Calculated properties

crystal, symmetry, case, method, remark, result, expt.
CaHf2Pt3, P4/mmm, -, PET-OMat-S (machine-learned potential), -, C44 30.13 GPa; isotropic Poisson ratio (VRH) 0.359; longitudinal wave velocity of the polycrystalline aggregate 3.516 km s⁻¹; transverse wave speed cT in a polycrystalline solid 1.649 km s⁻¹; θD^el 203.7 K, -
TlI-type SSn, -, uniaxial strain ∥ [010]: -0.8%, vdW-DF-cx, -, computed Eg^dir 0.596 eV, "unstrained SSn (orthorhombic, Pnma): smallest direct gap = 1.3 eV"
Ga2In2SSe3, Pm, -, N12-SX, -, computed E_gap 1.68 eV, -
LiUO3, R-3c, -, GGA-PBEsol, -, G_Hill 57.62 GPa; E_VRH 150.0 GPa; C11 203.6 GPa; C12 89.63 GPa; C13 94.08 GPa; C33 175.2 GPa, -
CaF6Si, R-3, -, GGA-PBEsol, -, median energy of optical transitions 16.43 eV, -
Al5RuTi, P4/mmm, -, GGA-PBEsol, -, atomic volume 15.9 A^3/atom, -
HfSe4Ti, C2/m, -, BEEF-vdW, -, density of electronic states g(E) within roughly 0.2 eV on either side of the Fermi level 0.173 states/eV per atom, -
Cu8Mg, I4/mmm, -, PET-OMAD-S (machine-learned potential), -, bulk modulus B 130 GPa, -
LiTlO, Pmmn, -, RPA@r2SCAN, doubtful: it includes the strain energy of another functional's geometry, ΔHf -1.31 eV/atom, -
C3Mn5, I4/mcm, same cell size and shape as Mn5B3, GGA-PBEsol, "doubtful: a control may not isolate what it is meant to, or may not be quite as described", C44 77.98 GPa; largest on-site spin moment 1.425 μB, -
AsITe, Cm, "Pm-ordered, unlike-pair fraction 50%", r2SCAN+D3(BJ), -, atomic volume 31.9 A^3/atom, -
HfMo2Si4Zr3, Amm2, -, HSE, -, density of electronic states g(E) within roughly 0.2 eV on either side of the Fermi level 0.264 states/eV per atom, -
Ba2Se4Tc, I4/mmm, -, GGA-PBEsol, -, atomic volume 27.1 A^3/atom, -
CoNiRu, P3m1, -, r²SCAN, -, bulk modulus B 244 GPa, -
Ca2GaNi3, R-3m, -, SevenNet-l3i5 (machine-learned potential), -, C44 32.35 GPa; isotropic Poisson ratio (VRH) 0.312; longitudinal wave velocity of the polycrystalline aggregate 4.967 km s⁻¹; transverse wave speed cT in a polycrystalline solid 2.597 km s⁻¹; θD^el 341.3 K, -
ZrCuGe, P4/nmm, -, BLYP, -, ΔHf -0.47 eV/atom, -
Cd2Hg2S3Te, P4mm, -, r²SCAN, -, ΔHf -0.33 eV/atom, -
FeSiY, Pnma, -, HSE, -, density of electronic states g(E) within roughly 0.4 eV on either side of the Fermi level 0.669 states/eV per atom, -
Ag3Co4In3Sn2, R3m, -, GGA-PBEsol, not the ground state, density of electronic states g(E) within roughly 0.4 eV on either side of the Fermi level 0.981 states/eV per atom; spin polarization ratio near the Fermi energy -17.89 %; largest on-site spin moment 0.906 μB, -
C2Si7Sn, Cm, under biaxial strain of -1.6% in the (001) plane, MACE-MPA-0 (machine-learned potential), -, energy difference ΔE with respect to the unstrained lattice 3.697 meV per atom; mean in-plane stress σ∥ (positive = tensile) -2.162 GPa, -
Ta3MoC4, Pm-3m, -, TM, -, ΔHf -0.51 eV/atom, -
Ba2HO3V, Immm, -, GGA-PBEsol, doubtful: it relaxed to a cell whose proportions differ from the given one's by over 8%, magnetization M 0.00 μB per atom, -
InGa4P5, Cm, -, HSE, -, average distance from the P site to its 4 nearest neighbors 2.404 Å, -
InB2P3, P63/m, -, r²SCAN, -, density of electronic states g(E) within roughly 0.4 eV on either side of the Fermi level 0.149 states/eV per atom, -